Computed values

Ti4IrRh [P4/mmm], (101) surface, 5.8 Å film by SG4 → work function 3.16 eV
Ni7In3 [C2/m], (100) surface, 6.5 Å film by r2SCAN meta-GGA → work function 4.26 eV
Ti3Nb2 (001) surface [#139], t_film = 14.5 Å by GGA-PBEsol → work function 3.45 eV
Y3Sc7 (010) surface [#12], t_film = 9.4 Å by BEEF-vdW → work function 2.99 eV
Ti3B4 (100) surface [#71], t_film = 7.6 Å by r2SCAN meta-GGA → work function 3.96 eV
V5Mo2, (100) film, about 9 Å thick ({332} on the underlying cubic axes) by MS-PBEl → work function 3.74 eV
Zr3Ta2AlC2 (11-20) surface [#156], t_film = 6.3 Å by DFT-LDA → work function 3.05 eV
LaPt2Ge (001) surface [#63], t_film = 12.5 Å by r²SCAN+rVV10 → work function 3.56 eV
Zr3AlN [Cmcm], (110) surface, 9.6 Å film by BEEF-vdW → work function 3.47 eV
TiCoGe (10-10) surface [#186], t_film = 10.3 Å by HSE06 hybrid DFT → work function 4.75 eV
Li2TlMnBr6 (100) surface [#2], t_film = 20.8 Å by GGA-PBEsol → work function 5.51 eV
Mg2RuGa [P63/mmc], (10-10) surface, 3.7 Å film by r2SCAN meta-GGA → work function 3.37 eV
LaNiCu2 (110) surface [#2], t_film = 12.1 Å by DFT-LDA → work function 3.36 eV
Cu8Se (100) surface [#139], t_film = 7.8 Å by GGA-PBEsol (remark: doubtful: the cells may differ in a second way, such as a distortion that only some of them made, so their differences needn't come from the stated change) → work function 4.88 eV
CoPt2Pd (11-20) surface [#166], t_film = 6.8 Å by HSE06 hybrid DFT → work function 4.75 eV
CaPd2Sn, (001)-oriented slab, slab thickness of about 11 Å, indexed in the ordered cell, Ca atoms nearest the surface replaced with Sr by HSE12 → work function 2.39 eV